First-principles data

Task: estimate the r²SCAN on r²SCAN+rVV10 geometries result for a Si atom (in Cl4H2NSi2; bonded to N, Cl and Si, and to N of the surface) of the adsorbed product of the step N-Si(SiCl3)Cl2* + NH3 → N-Si(SiCl3)Cl(NH2)* + HCl (earlier: Si2Cl6 binds at N-H and loses Cl as HCl; SiCl3 = trichlorosilyl) on β-Si3N4(0001) surface with 6.0 NH2 and 6.0 NH groups per nm² (adsorbed at an areal density of 0.67/nm²) (remark: the product may have lower forms).
Answer: ground-state q_Bader(Si) 2.64 e, final-state partial charge on Si from Bader analysis, including the charge of the core hole 1.81 e and Bader electron gain ΔN of the adsorbate in response to core ionization (overestimates the transferred charge) 0.35

Task: estimate the DFT-r2SCAN result for an oxygen interstitial defect complexed with an oxygen atom occupying a carbon lattice site in 4H-carborundum (4H, q = +2, C site (4 × Si at 1.88–1.90 Å)).
Answer: Q_Si (Bader, single atom at r = 1.3 Å from the defect centre) 2.91 e, Q_Si (Bader, single atom at r = 2.2 Å from the defect centre) 2.64 e, ⟨q_Bader⟩ over 2 Si atoms at 2.5 Å from the defect centre 2.81 e, Q_C (Bader, single atom at r = 2.6 Å from the defect centre) -1.51 e, ⟨q_Bader⟩ over 2 C atoms at 2.7 Å from the defect centre -2.75 e and ⟨q_Bader⟩ over 2 C atoms at 3.0 Å from the defect centre -2.71 e

Task: estimate the DFT-r2SCAN result for a hydrogen interstitial defect in hafnon (hafnium(IV) silicate) (charge +1, atom: Si with 4 O at 1.60 to 1.71 Å, 2.2 Å from the defect).
Answer: Si Bader charge q (ground state) 3.18 e and shift in the QTAIM atomic charge of Si from its value in the defect-free crystal -0.01 e

Q: What does r²SCAN on r²SCAN+rVV10 geometries give for a Si atom (in a molecule with no bond to the surface; bonded to 3 O and C) of intact adsorbed SiPh(OMe)3 on amorphous SiO2 surface at a coverage of 4.1 Si-CH3 groups per nm² (adsorbed at an areal density of 0.69/nm²) (remark: one small patch, and a learned potential made the glass)?
A: The ground-state q_Bader(Si) is 3.10 e, the final-state partial charge on Si from Bader analysis, including the charge of the core hole is 2.98 e and the Bader electron gain ΔN of the adsorbate in response to core ionization (overestimates the transferred charge) is 0.05.

Task: estimate the r²SCAN on r²SCAN+rVV10 geometries result for a surface Si atom (bonded to H, 2 Si and Ge; 0.1 Å below the surface's top heavy atom) of dimerized (100) surface of Si0.5Ge0.5 with (2×1) periodicity and one hydrogen atom adsorbed on each dimer atom (remark: one random arrangement of the alloy).
Answer: ground-state q_Bader(Si) 0.71 e and final-state partial charge on Si from Bader analysis, including the charge of the core hole -0.53 e

Q: What does r²SCAN on r²SCAN+rVV10 geometries give for a Si atom (bonded to 2 H and 2 I) of intact adsorbed SiH2I2 on bare Si(100) p(2×2) surface with tilted dimers (adsorbed at an areal density of 0.85/nm²) (remark: at best metastable, as a reacted form is lower)?
A: The ground-state q_Bader(Si) is 2.30 e.

Q: What does r²SCAN on r²SCAN+rVV10 geometries give for a surface Si atom (bonded to 3 Si and 4 Ti, and to Si of the adsorbate; level with the adsorbate-free surface's top heavy atom) beside reacted SiCl4 (split into Cl3Si (on Si and Ti) and Cl (on Ti)) on bare C54-TiSi2(001) (coverage 0.64 per nm²) (remark: the thin slab distorts; the surface is metastable, as it has a lower form; other products may be lower)?
A: The ground-state q_Bader(Si) is -0.15 e and the final-state partial charge on Si from Bader analysis, including the charge of the core hole is -1.12 e.

Q: What does r²SCAN on r²SCAN+rVV10 geometries give for a Si atom (in SiH; bonded to H, and to 3 Ir of the surface) of reacted SiH3 (split into SiH (on Ir) and 2 × H (on Ir)) on bare Ir(111) slab (adsorbed at an areal density of 0.98/nm²) (remark: other products may be lower)?
A: The ground-state q_Bader(Si) is 2.01 e, the final-state partial charge on Si from Bader analysis, including the charge of the core hole is 0.64 e and the Bader electron gain ΔN of the adsorbate in response to core ionization (overestimates the transferred charge) is 2.03.

Q: What does r²SCAN on r²SCAN+rVV10 geometries give for a surface Si atom (bonded to 4 Ni and Si, and to F of the adsorbate; 0.1 Å above the adsorbate-free surface's top heavy atom; one of 2 alike) beside reacted F2 (split into 2 × F (on Si)) on bare, unpassivated NiSi(010) (space group No. 62, Pnma setting, b shortest) (adsorbed at an areal density of 0.89/nm²) (remark: the thin slab distorts; the surface is metastable, as it has a lower form; other products may be lower)?
A: The ground-state q_Bader(Si) is 1.07 e and the final-state partial charge on Si from Bader analysis, including the charge of the core hole is 0.41 e.

Q: What does r²SCAN on r²SCAN+rVV10 geometries give for a surface Si atom (bonded to 3 Co and 2 Si, and to C of the adsorbate; level with the adsorbate-free surface's top heavy atom) beside intact adsorbed CF2 on bare CoSi2(111), ending in a Si-Co-Si trilayer (coverage 0.91 per nm²) (remark: at best metastable, as a reacted form is lower)?
A: The ground-state q_Bader(Si) is 0.98 e and the final-state partial charge on Si from Bader analysis, including the charge of the core hole is 0.01 e.

Q: What does DFT-r2SCAN give for an oxygen-site vacancy complexed with a boron atom occupying a silicon lattice site in sinoite (disilicon dinitride oxide) (net charge +1 e) (remark: the vacancy's electrons may be shared out unevenly)?
A: The q_Bader(Si) for one atom 3.2 Å from the defect center (higher of 2 distinct values at this distance) is 3.12 e, the Q_O (Bader, single atom at r = 3.3 Å from the defect centre) is -1.64 e, the Q_Si (Bader, single atom at r = 3.4 Å from the defect centre) is 3.12 e, the Q_N (Bader, single atom at r = 3.4 Å from the defect centre) is -2.31 e, the ⟨q_Bader⟩ over 2 N atoms at 3.6 Å from the defect centre is -2.28 e and the Q_N (Bader, single atom at r = 3.8 Å from the defect centre) is -2.28 e.

Task: estimate the r²SCAN on r²SCAN+rVV10 geometries result for a Si atom (bonded to 3 H and N, and to N of the surface) of intact adsorbed trisilylamine on bare TiN(100) surface (adsorbed at an areal density of 0.86/nm²) (remark: at best metastable, as a reacted form is lower).
Answer: ground-state q_Bader(Si) 2.83 e, final-state partial charge on Si from Bader analysis, including the charge of the core hole 2.10 e and Bader electron gain ΔN of the adsorbate in response to core ionization (overestimates the transferred charge) 0.78